## W₂C (tungsten hemicarbide) (P-31m, no. 162), Sn interstitial defect (Snᵢ)
r2SCAN results
Bader charge of Sn: 0.37 e
magnetic moment of Sn: 0 μB
relaxation volume: 20.0 Å³
shortest Sn-C distance: 2.36 Å
shortest Sn-W distance: 2.57 Å